rhombohedral MgSnTe2 [R-3m] by r2SCAN+rVV10 => 5s-projected local density of states at the Fermi level per eV per tin atom 0.008, 5p-projected local density of states at the Fermi level per eV per tin atom 0.033, 5s-projected local density of states at the Fermi level per eV per tellurium atom 0.002, 5p-projected local density of states at the Fermi level per eV per tellurium atom 0.011
tetragonal Y2MnPt4Al3 [P-4m2] by r2SCAN meta-GGA => 4d-projected local density of states at the Fermi level per eV per yttrium atom 0.87, 3d-projected local density of states at the Fermi level per eV per manganese atom 0.56, 5d-projected local density of states at the Fermi level per eV per platinum atom 0.20, 3p-projected local density of states at the Fermi level per eV per aluminum atom 0.42
rhombohedral LaNi4CuGa2 [R-3m] by r2SCAN meta-GGA => 5d-projected local density of states at the Fermi level per eV per lanthanum atom 0.59, 4f-projected local density of states at the Fermi level per eV per lanthanum atom 0.081, 3d-projected local density of states at the Fermi level per eV per nickel atom 0.40, 3d-projected local density of states at the Fermi level per eV per copper atom 0.13, 4s-projected local density of states at the Fermi level per eV per gallium atom 0.049, 4p-projected local density of states at the Fermi level per eV per gallium atom 0.29
rhombohedral La2CoNi3 [R-3m] by r2SCAN meta-GGA => 5d-projected local density of states at the Fermi level per eV per lanthanum atom 0.46, 4f-projected local density of states at the Fermi level per eV per lanthanum atom 0.078, 3d-projected local density of states at the Fermi level per eV per nickel atom 0.44, 3d-projected local density of states at the Fermi level per eV per cobalt atom 0.81